With hybrid DFT (HSE06), we obtain for Al on C's site next to O on C's site in C (Fd-3m) (charge 0, spin 1/2, about Cs symmetry, nucleus: C with 4 C at 1.50 to 1.55 Å, 1.5 Å from the atom with the most spin) a smallest-magnitude principal component of the carbon-13 HFC tensor of -23.0 MHz, a ¹³C hyperfine principal value A2 (intermediate in magnitude) of -24.5 MHz, a largest-magnitude principal component of the carbon-13 HFC tensor of -26.2 MHz and a core spin-polarisation contribution to the ¹³C Fermi contact term of 3.23 MHz.